{"formula": "elementary step SiH2I2* → SiHI2* + H* on Mo3Si(110) (Si termination) with N(CH3)2 pre-adsorbed at 3.7 per nm²", "case": "simulation cell of 1.35 nm² in the surface plane", "xc": "r²SCAN+rVV10//rev-vdW-DF2", "remark": "the same calculation in rev-vdW-DF2 missed its lab check on clean surfaces' barriers; the layer rearranges into a higher form than its reference, and a lower one may exist; the search may have missed a lower arrangement of the layer; any barrier to entering the layer is left out", "energy of the transition state relative to the gas-phase reactant [eV]": -1.27}
{"formula": "breaking of the Mo-O bond in a cluster model of MoO3, MoO2(OH)-OMoO2OH, on reaction with HF in the aqueous phase", "case": "with 4 extra explicit water molecules and 1 M etchant, route where the new group first attaches to the metal", "xc": "PBE0-D3(BJ)/SMD//B3LYP-D4", "remark": "this method missed its lab check; the change with temperature is unreliable; the metal has fewer neighbors than in many solids, so may react far more easily than its film; the metal may hold too few waters; ωB97M-V's barriers on metals are below measured ones; forms with a further bridge, which can be much lower, were left out", "log10 of the Eyring rate per bond in s⁻¹ (80 °C, 1 mol/L of etchant)": 5.3}
{"formula": "the reaction Ti(CH3)2Cp2* → Ti(CH3)2(Cp)* + (Cp)* on Si-terminated TiSi(210) (axes b < c < a)", "xc": "harmonic transition-state theory on r²SCAN+rVV10//rev-vdW-DF2", "remark": "the same calculation in rev-vdW-DF2 missed its lab check on barriers; DFT didn't follow the whole path; the saddle is mainly another motion than the bond's breaking", "log10 of the forward rate constant in s⁻¹ (200 °C)": -1.3, "log10 of the forward rate constant in s⁻¹ (300 °C)": 1.2, "log10 of the forward rate constant in s⁻¹ (400 °C)": 3.0, "log10 of the backward rate constant in s⁻¹ (300 °C, per site at unit coverages)": -7.6, "log10 of the reaction probability per collision from the gas (300 °C)": -7.0}
{"formula": "LaLuO3 (perovskite)", "case": "(111) epitaxial film at a biaxial misfit strain of +2%, P21/c phase", "xc": "r²SCAN+rVV10", "remark": "not checked against measurements", "strain energy relative to the stress-free cell [meV per formula unit]": 33.0, "mean in-plane stress (positive if tensile) [GPa]": 4.0}